When Sb incorporated on the B sublattice (Sb_B) in cubic BN (neutral) is calculated with r²SCAN + T-matrix and Boltzmann transport (remark: this method missed its lab check), the 300 K lattice thermal conductivity at a defect density of 1E17 cm-3 is 806 W/(m K), the κph (T = 300 K, n_def = 1 × 10¹⁸ cm⁻³) is 753 W/(m K), the 300 K lattice thermal conductivity at a defect density of 1E19 cm-3 is 537 W/(m K) and the lattice thermal conductivity (LTC) with 1 × 10^20 defects/cm^3 at T = 300 K is 207 W/(m K).